Calculated properties

Calculations on trigonal TaNb3S4Se4 [P3m1, no. 156] with PBE+D3(BJ) yield a formation energy of -1.00 eV/atom. With DFT (PBEsol), we obtain for cubic Li3Au(110) [Fm-3m, no. 225] (11.0 Å thick film) a mean distance to the nearest neighbour of 2.643 Å, a distance between the film's outermost nuclei of 9.188 Å and a shortest distance between two atoms of 2.577 Å. With optB88-vdW, we obtain for the (010) surface of Sc2In2AlN5 [Imm2] (9.1 Å film) (remark: doubtful: it includes the strain energy of another functional's geometry) a surface energy of 1.07 J/m2. With DFT (PBE), we obtain for orthorhombic PdNiSi2(010) [Pmc21, no. 26] (17.8 Å thick film) a density of states within about 0.2 eV of the Fermi level of 0.421 states/eV per atom. With DFT (PBE), we obtain for rhombohedral NaNCO(11-20) [R3m, no. 160] (5.2 Å thick film) an ionization potential of 5.89 eV. With r2SCAN+rVV10, we obtain for the (11-20) surface of TiMoN2 [P-6m2] (7.2 Å film) (remark: doubtful: it includes the strain energy of another functional's geometry) a surface energy of 3.19 J/m2. With r2SCAN+D3(BJ), we obtain for a sheet of SiSSe [P3m1] (5 layers) a cleavage energy of 0.35 J/m2. Calculations on a neutral vacant Si site (Va_Si) (site 2 of 2) in tetragonal YSi2TaO8 [I-4m2, no. 119] (supercell of 36 atoms) with HSE06@PBE yield a calculated widest gap near the Fermi level of 4.103 eV and a calculated gap between filled and empty levels of 4.103 eV.